[transition-state theory on rev-vdW-DF2//r2SCAN+rVV10] bare TiN(100), reaction [C4H9S]* + Mo(CO)6 → [C4H9S]Mo(CO)5* + CO at a full inhibitor layer of butanethiol (bound by BuSH → C4H9S* + ½ H2; 5.6 per nm²), 1.78 nm² cell, gas at 10 Pa (remark: not checked against measurements; from a constrained structure, not a true saddle; the reference layer relaxed to a lower form; with estimated vibrations): log10 γ (γ = reaction probability per collision) at 250 °C = -56.1